Computed values

When Mn5Fe (space group Cmmm, no. 65) is calculated with EV93, the calculated energy band gap is 0.00 eV.
When K2Fe2AlGaH12 (space group C2) is calculated with BLYP, the calculated energy band gap is 1.28 eV.
We ran HSE06 on Cs2Li2ZrSe4 (space group C222, no. 21) and found that its calculated energy band gap is 3.45 eV.
We ran r²SCAN+D3(BJ) on C11H15AuCl2N2O2 (space group P1) and found that its calculated energy band gap is 1.76 eV.